| Crystal | Symmetry | System | Method | Remark | Result |
|---|---|---|---|---|---|
| rhombohedral Ga₂B₂N₃Sb | R3m, rhombohedral | - | rev-vdW-DF2 | - | mean atomic volume 11.6 A^3/atom |
| Hf2ZrPbO8 | P-42m | - | WC | doubtful: it includes the strain energy of another functional's geometry | formation energy from the elements -3.02 eV/atom |
| orthorhombic RuNi₂Cu₂ | Imm2, orthorhombic | - | MACE-MPA-0 (machine-learned potential) | - | B0 174 GPa |
| monoclinic PdGeSe₄ | P2/m, monoclinic | (100) biaxial strain, ε = +1% | r2SCAN+D3(BJ) | - | a-axis lattice constant 6.177 Å; cell length b 3.663 Å; unit cell dimension c 6.322 Å; density 6.082 g/cm³; mean nearest-neighbour (NN) spacing 2.516 Å; min. Ge–1NN distance 2.522 Å |
| monoclinic ferric niobate | P2/c, monoclinic | (001) biaxial strain, ε = +1% | LDA+U | - | net spin moment 0.83 μB/atom |
| rhombohedral Sr₂RhAl | R3m, rhombohedral | - | DFT (LDA) | - | mean atomic volume 30.2 A^3/atom |
| tetragonal Fe₆Cu₃PdNi₂ | P4/mmm, tetragonal | - | DFT-r2SCAN | - | DOS near EF (about ±0.4 eV) 0.625 states/eV per atom; spin polarization near the Fermi level -56.98 %; max. atomic spin moment ms 3.042 μB |
| orthorhombic Mn₃Al₂Si | Cmmm, orthorhombic | - | DFT-r2SCAN | doubtful: it relaxed to a cell whose proportions differ from the given one's by over 8% | formation energy from the elements -0.31 eV/atom |